DFT results

Compound  Symmetry  Functional  Remark  Result
orthorhombic Ba₂IrPdAl₄  Amm2, no. 38  r²SCAN  metallic, and in good metals electrons carry most of the heat  Pugh ratio (K/G) 1.99; P-wave velocity VP 4.10 km/s; speed of sound (transverse waves) 2.25 km/s; Debye velocity 2.51 km/s; Debye temperature TD 257 K; theoretical minimum κL 0.57 W/(m K)
orthorhombic YIrZn  Pnma, no. 62  r²SCAN  -  calculated band gap including spin-orbit coupling 0.00 eV